Simulation summary

Task: estimate the DFT (r2SCAN) result for the Σ21 (4-21)[11-2] symmetric tilt grain boundary in diamond-cubic C (remark: not checked against measurements).
Answer: work of separation from the relaxed surface energies of the pristine crystal 5.89 J/m^2 and energy per unit area to cleave the defect-free crystal along the boundary planes 10.18 J/m^2

Q: What does DFT (r2SCAN) give for the Σ9 (5 5 11)/(1 1 13)[1-10] asymmetric tilt grain boundary in fcc Rh (remark: not checked against measurements; may depend on the cell's size)?
A: The work of separation from the relaxed surface energies of the pristine crystal is 4.15 J/m^2.

Task: estimate the DFT (r2SCAN) result for the Σ = 3 asymmetrical [1-10] tilt boundary (77-2)/(1 1 10) in b.c.c. tungsten (remark: not checked against measurements).
Answer: work of separation from the relaxed surface energies of the pristine crystal 6.03 J/m^2 and energy per unit area to cleave the defect-free crystal along the boundary planes 8.00 J/m^2

Q: What does DFT (r2SCAN) give for the Σ13 (320)[001] symmetric tilt grain boundary in rock-salt MgO (remark: not checked against measurements)?
A: The work of separation from the relaxed surface energies of the pristine crystal is 2.37 J/m^2 and the energy per unit area to cleave the defect-free crystal along the boundary planes is 4.17 J/m^2.